H at an interstitial site of a-InGaSnZnO (In:Ga:Sn:Zn = 2:1:1:2), 145-atom cell, configuration 6 by HSE06 + transition-state theory with r2SCAN prefactors (remark: a learned potential made the glass; the activation energy is too high, to judge by measurements on In-Ga-Zn oxides) => activation energy for defect diffusion (charge +1, 100–400 °C) 1.65 eV, log10 of the frequency factor D$_{0}$ for diffusion in cm²/s, charge +1, 100–400 °C 0.1